Simulation summary

Calculations on AlW$_{2}$Ti [Imm2, no. 44] with EAM (force field) (remark: doubtful: it relaxed to a cell whose proportions differ from the given one's by over 8%) yield a highest zone-center phonon frequency of the computed cell of 332.4 cm^-1.

With r2SCAN meta-GGA, we obtain for ordered Cs$_{0.5}$Rb$_{1.5}$Se [P$\bar{4}$m2, no. 115] a highest zone-center phonon frequency of the computed cell of 107.7 cm^-1.

Calculations on ordered Hf$_{1.75}$Ti$_{0.25}$N [Imm2, no. 44] with PET-MAD-S 1.6 (machine-learned potential) yield a highest zone-center phonon frequency of the computed cell of 585.1 cm^-1.

Calculations on W2SiC [Imm2] with PET-MAD-S 1.6 (machine-learned potential) yield a highest zone-center phonon frequency of the computed cell of 548.6 cm^-1 and a ΔE$_{mix}$ vs. P$\bar{6}$m2 WC and P$\bar{6}$m2 WSi of 400.5 meV atom⁻¹.

With MACE-MPA-0+D3(BJ) (machine-learned potential), we obtain for PbAsO$_{2}$I [Cmcm, no. 63] a highest zone-center phonon frequency of the computed cell of 625.0 cm^-1.

With PET-OMat-S (machine-learned potential), we obtain for Al$_{3}$InNP$_{3}$ [Cm, no. 8] a highest zone-center phonon frequency of the computed cell of 662.9 cm^-1 and a ΔE$_{mix}$ vs. Cm In$_{4}$NP$_{3}$ and Cm Al$_{4}$NP$_{3}$ of -31.21 meV atom⁻¹.

Calculations on Rb$_{2}$KNa$_{3}$F$_{6}$ [C2, no. 5] with GGA-PBEsol yield a highest zone-center phonon frequency of the computed cell of 356.8 cm^-1.

With GGA-PBEsol, we obtain for KScTe$_{2}$ [R3m, no. 160] a highest zone-center phonon frequency of the computed cell of 242.0 cm^-1.

Calculations on Sb$_{3}$AsO$_{2}$S$_{4}$ [Cm, no. 8] with rVV10 yield a highest zone-center phonon frequency of the computed cell of 627.0 cm^-1.

With r2SCAN meta-GGA, we obtain for SbAs3N4O4 [P1] a highest zone-center phonon frequency of the computed cell of 990.5 cm^-1 and a ΔE$_{mix}$ vs. Cc SbNO and Cc AsNO of 1.391 meV atom⁻¹.

With HSE06 hybrid DFT, we obtain for Cs$_{2}$H$_{2}$STe [Pm, no. 6] a highest zone-center phonon frequency of the computed cell of 2681 cm^-1.

Calculations on YLuGe$_{2}$O$_{7}$ [C2, no. 5] with r2SCAN meta-GGA (remark: doubtful: the cells may differ in a second way, such as a distortion that only some of them made, so their differences needn't come from the stated change) yield a highest zone-center phonon frequency of the computed cell of 943.4 cm^-1.

With GGA-PBEsol, we obtain for MgBeZnTe3 [Imm2] a highest zone-center phonon frequency of the computed cell of 452.6 cm^-1.

Calculations on ordered Ba$_{0.5}$Ca$_{0.5}$O [P4/mmm, no. 123] with GGA-PBEsol yield a highest zone-center phonon frequency of the computed cell of 355.9 cm^-1.

With PET-OMat-S (machine-learned potential), we obtain for CsRb2InBrCl3 [Pm] a highest zone-center phonon frequency of the computed cell of 133.7 cm^-1.

Calculations on SnSe (tin monoselenide) [P2$_{1}$/m, no. 11] with rVV10 yield a highest zone-center phonon frequency of the computed cell of 150.6 cm^-1.

Calculations on ordered RhBiSe$_{0.5}$S$_{0.5}$ [P2$_{1}$, no. 4] with r2SCAN meta-GGA yield a highest zone-center phonon frequency of the computed cell of 299.2 cm^-1 and a ΔE$_{mix}$ vs. P213 RhBiSe and P213 RhBiS of 8.521 meV atom⁻¹.

Calculations on HfSeS$_{4}$ [P$\bar{1}$, no. 2] with SevenNet-l3i5+D3(BJ) (machine-learned potential) (remark: doubtful: it relaxed to a cell whose proportions differ from the given one's by over 8%) yield a highest zone-center phonon frequency of the computed cell of 345.3 cm^-1.

With r2SCAN meta-GGA, we obtain for LiAgAlGaS4 [I-4] a highest zone-center phonon frequency of the computed cell of 449.2 cm^-1 and a ΔE$_{mix}$ vs. I$\bar{4}$2m LiAgAl$_{2}$S$_{4}$ and I$\bar{4}$2m LiAgGa$_{2}$S$_{4}$ of 0.918 meV atom⁻¹.

Calculations on MnTe (manganese(II) telluride) [Cmc2$_{1}$, no. 36] (+1.6% [100] uniaxial strain) with PBE0-1/3 yield a highest zone-center phonon frequency of the computed cell of 190.3 cm^-1, a max. atomic spin moment m$_{s}$ of 4.676 Bohr magnetons, an E$_{strain}$ of 0.943 meV atom⁻¹ and a longitudinal stress in uniaxial tension (+) or compression (−) of 0.580 GPa. Experimentally, unstrained MnTe (NiAs type, P63/mmc) has an ordered moment of 5 μB (for Mn).

With MACE-MPA-0 (machine-learned potential), we obtain for Ru2CoNi2 [C2/m] a highest zone-center phonon frequency of the computed cell of 251.2 cm^-1 and a ΔE$_{mix}$ vs. R$\bar{3}$m Ru$_{2}$Co$_{3}$ and R$\bar{3}$m Ru$_{2}$Ni$_{3}$ of 5.609 meV atom⁻¹.

Calculations on Ca4TiSiO8 [Cmmm] with GGA-PBEsol yield a highest zone-center phonon frequency of the computed cell of 883.5 cm^-1.

Calculations on Pt$_{2}$CuAl$_{3}$ [P4/mmm, no. 123] with PET-MAD-S 1.6 (machine-learned potential) yield a highest zone-center phonon frequency of the computed cell of 357.8 cm^-1.

With r2SCAN meta-GGA, we obtain for YSc$_{2}$In$_{3}$S$_{6}$ [C2/m, no. 12] a highest zone-center phonon frequency of the computed cell of 290.2 cm^-1.

Calculations on ordered Cd$_{0.6}$Zn$_{0.4}$Se$_{0.4}$S$_{0.4}$Te$_{0.2}$ [Imm2, no. 44] with PBEsol0 yield a highest zone-center phonon frequency of the computed cell of 322.1 cm^-1 and a ΔE$_{mix}$ vs. Imm2 Cd$_{3}$Zn$_{2}$Se$_{4}$Te and Imm2 Cd$_{3}$Zn$_{2}$S$_{4}$Te of -1.190 meV atom⁻¹.

With r2SCAN+D3(BJ)-ATM, we obtain for Ge$_{3}$Ga$_{3}$Sb$_{3}$SeS$_{2}$ [P31m, no. 157] a highest zone-center phonon frequency of the computed cell of 301.3 cm^-1 and a ΔE$_{mix}$ vs. P3m1 GeGaSbSe and P3m1 GeGaSbS of -1.473 meV atom⁻¹.

With r2SCAN meta-GGA, we obtain for ordered Sn$_{0.5}$Ge$_{0.5}$Te [Pm, no. 6] a highest zone-center phonon frequency of the computed cell of 146.1 cm^-1 and a ΔE$_{mix}$ vs. R3m GeTe and R3m SnTe of 17.25 meV atom⁻¹.

Calculations on Nb$_{2}$O$_{5}$ (niobium(V) oxide) [Pmmn, no. 59] with HSE06+D3(BJ) yield a highest zone-center phonon frequency of the computed cell of 1014 cm^-1.

Calculations on Sc6IrRuPt4 [C2/m] with r2SCAN meta-GGA yield a highest zone-center phonon frequency of the computed cell of 298.9 cm^-1.

With GGA-PBEsol, we obtain for BaTaO3 [Pm-3m] a highest zone-center phonon frequency of the computed cell of 737.8 cm^-1, a Poisson's ratio ν$_{H}$ in the Hill approximation of 0.289, a polycrystalline longitudinal sound velocity of 6.023 km s⁻¹, a S-wave velocity of the polycrystalline material of 3.283 km s⁻¹ and a Debye temperature derived from elastic moduli of 457.8 K.

With DFT-LDA, we obtain for La2InGaO6 [R-3] a highest zone-center phonon frequency of the computed cell of 684.6 cm^-1.

With r2SCAN meta-GGA, we obtain for CdMgZnTe3 [Cm] a highest zone-center phonon frequency of the computed cell of 258.9 cm^-1 and a ΔE$_{mix}$ vs. Imm2 CdZn$_{2}$Te$_{3}$ and Imm2 CdMg$_{2}$Te$_{3}$ of 6.828 meV atom⁻¹.